Simulation summary

Q: What does HSE06 give for substitutional Zr on the Y site in B2 YIn (site fraction 1/16)?
A: The density of states within about 0.4 eV of the Fermi level is 0.482 states/eV per atom.

Q: What does PBEsol give for the Ru-Pt-Cu-Al compound RuPt₄Cu₂Al in P4/mmm, tetragonal?
A: The density of states within about 0.4 eV of the Fermi level is 0.938 states/eV per atom.

Q: What does BEEF-vdW give for a neutral missing Co atom in Co-Ni-Cu-Al compound Co₂NiCuAl₄ in P4/mmm, tetragonal (32 atoms per supercell)?
A: The density of states within about 0.4 eV of the Fermi level is 0.475 states/eV per atom, the spin polarisation near the Fermi level is -8.17 %, the net spin moment of the cell is 2.718 μB and the largest spin moment on one atom is 0.610 μB.

Task: estimate the BEEF-vdW result for the Au-Cu-In-Sn compound Au₂CuIn₂Sn in R3m, rhombohedral.
Answer: density of states within about 0.4 eV of the Fermi level 0.359 states/eV per atom

Q: What does vdW-DF-cx give for substitutional P on the N site (site 4 of 5) in Al₂B₅N₅As₂ in R3m, rhombohedral (with 5% phosphorus)?
A: The density of states within about 0.4 eV of the Fermi level is 0.075 states/eV per atom.

Task: estimate the LAK result for substitutional As on the Si site (site 5 of 10) in SnSi₅ (tin silicide) in P3m1, trigonal (site fraction 1/30).
Answer: density of states within about 0.4 eV of the Fermi level 0.119 states/eV per atom

Task: estimate the HSE06 result for the Ru-Pt-Ni-Al compound RuPtNi₂Al₄ in P4/mmm, tetragonal.
Answer: density of states within about 0.4 eV of the Fermi level 0.284 states/eV per atom

Task: estimate the HSE06 result for substitutional Pt on the Al site in Ta₂AlC MAX phase in P6₃/mmc, hexagonal (site fraction 1/8).
Answer: density of states within about 0.4 eV of the Fermi level 0.296 states/eV per atom

Q: What does HSE12 give for substitutional Au on the Pt site in Pt-Zn compound PtZn₇ in Fm-3m, cubic (site fraction 1/4)?
A: The density of states within about 0.4 eV of the Fermi level is 0.220 states/eV per atom.

Task: estimate the GFN1-xTB (tight binding) result for substitutional P on the Si site (site 5 of 6) in Si₃C in P-1, triclinic (site fraction 1/24).
Answer: density of states within about 0.4 eV of the Fermi level 0.194 states/eV per atom

Task: estimate the HSE06 result for substitutional Ni on the Si site (next to 2 Si and 6 Zr) in zirconium disilicide in C2/c, monoclinic (site fraction 1/20).
Answer: density of states within about 0.4 eV of the Fermi level 0.214 states/eV per atom

Task: estimate the LAK result for the Pt-Ag-Cu compound PtAg₃Cu₄ in Pmm2, orthorhombic.
Answer: density of states within about 0.4 eV of the Fermi level 0.246 states/eV per atom

Task: estimate the r2SCAN+rVV10 result for substitutional Li on the Au site in δ-AuSn (site fraction 1/16) (remark: doubtful).
Answer: density of states within about 0.4 eV of the Fermi level 0.301 states/eV per atom

Task: estimate the HSE06 result for Cu3Au-type ScIr₃.
Answer: density of states within about 0.4 eV of the Fermi level 0.719 states/eV per atom

Q: What does HSE06 give for substitutional Zr on the Ti site (15-fold site) in Ti-Sn compound Ti₅Sn₃ in P6₃/mcm, hexagonal (site fraction 1/20)?
A: The density of states within about 0.4 eV of the Fermi level is 0.510 states/eV per atom.

Task: estimate the HSEsol result for substitutional Ni on the Pt site in Rh-Pt-Ag compound RhPtAg in P4/nmm, tetragonal (with 25% nickel).
Answer: density of states within about 0.4 eV of the Fermi level 0.605 states/eV per atom

Task: estimate the r2SCAN+SOC result for a neutral Sn vacancy (site 3 of 3) in Sr2MgGa3Sn4 in P-4m2 (30-atom cell) (remark: doubtful: a label or description may not fit the structure that was computed).
Answer: density of states within about 0.4 eV of the Fermi level 0.382 states/eV per atom

Task: estimate the MVS result for the Ag-Sn compound Ag₅Sn in R32, rhombohedral.
Answer: density of states within about 0.4 eV of the Fermi level 0.272 states/eV per atom

Q: What does optB88-vdW give for the Hf-Cu-Zn compound Hf₂CuZn₆ in P-3m1, trigonal?
A: The density of states within about 0.4 eV of the Fermi level is 0.598 states/eV per atom.

Task: estimate the r2SCAN+SOC result for substitutional Br on the S site in Ti₃AgS₆ (titanium silver sulfide) in P-31c, trigonal (site fraction 1/24).
Answer: density of states within about 0.4 eV of the Fermi level 0.509 states/eV per atom

Q: What does r2SCAN+D3(BJ)-ATM give for a neutral N interstitial defect in Pd-Cu-Ga compound Pd₆CuGa in P4/mmm, tetragonal (32 atoms per supercell) (remark: doubtful: the cells may differ in a second way, such as a distortion that only some of them made, so their differences needn't come from the stated change)?
A: The density of states within about 0.4 eV of the Fermi level is 0.791 states/eV per atom.

Q: What does r²SCAN give for the (11-20) face of Sc₂AsTe in P6₃/mmc, hexagonal (3.9 Å thick layer)?
A: The density of states within about 0.4 eV of the Fermi level is 0.660 states/eV per atom.

Task: estimate the HSE06 result for a neutral missing S atom (next to 2 Cd and 4 Mg) in Mg₂Cd₂S₃Te in Cmmm, orthorhombic (32 atoms per supercell).
Answer: density of states within about 0.4 eV of the Fermi level 0.100 states/eV per atom

Task: estimate the r2SCAN+D3(BJ)+SOC result for substitutional Sn on the W site (site 2 of 3) in TaW₃N₄ (tantalum tungsten nitride) in Pmm2, orthorhombic (site fraction 1/12).
Answer: density of states within about 0.4 eV of the Fermi level 0.334 states/eV per atom

Task: estimate the HSE06 result for a neutral missing Ta atom (site 4 of 5) in Ta-Mo compound Ta₇Mo in Pmmm, orthorhombic (32 atoms per supercell).
Answer: density of states within about 0.4 eV of the Fermi level 0.921 states/eV per atom

Task: estimate the r2SCAN+SOC result for substitutional Sn on the Ge site in Ni₅GeSi in P4/mmm, tetragonal (site fraction 1/4).
Answer: density of states within about 0.4 eV of the Fermi level 0.440 states/eV per atom

Task: estimate the r2SCAN+D3(BJ)-ATM result for the Sr-Y-Cd-Ag compound Sr₆Y₃CdAg₅ in Pmc2₁, orthorhombic (middle pair).
Answer: density of states within about 0.4 eV of the Fermi level 0.864 states/eV per atom

Task: estimate the PBEsol result for the Nb-Rh-Ni compound Nb₂Rh₃Ni₃ in Pmmm, orthorhombic.
Answer: density of states within about 0.4 eV of the Fermi level 0.625 states/eV per atom

Q: What does OFR2 give for the Nb-V-Rh-In compound NbVRh₂In in I4mm, tetragonal (remark: doubtful: the average over energy may be far from the value at the Fermi level itself, and can even change the other way)?
A: The density of states within about 0.4 eV of the Fermi level is 0.794 states/eV per atom.

Q: What does vdW-DF2 give for substitutional In on the Au site (5-fold site) in Sr-Au-Ag-Ga compound Sr₂Au₃AgGa₄ in C222, orthorhombic (site fraction 1/9)?
A: The density of states within about 0.4 eV of the Fermi level is 0.541 states/eV per atom.

Q: What does r2SCAN+SOC give for Ti₆VMoC₄ (titanium vanadium molybdenum carbide) in R3m, rhombohedral?
A: The density of states within about 0.4 eV of the Fermi level is 0.708 states/eV per atom.

Q: What does r²SCAN give for a neutral Hf-on-Pt antisite defect in Hf₂Co₂Pt₂ZnAl in P-4m2, tetragonal (32 atoms per supercell)?
A: The density of states within about 0.4 eV of the Fermi level is 0.354 states/eV per atom, the spin polarisation near the Fermi level is 49.31 %, the net spin moment of the cell is 11.88 μB and the largest spin moment on one atom is 1.606 μB.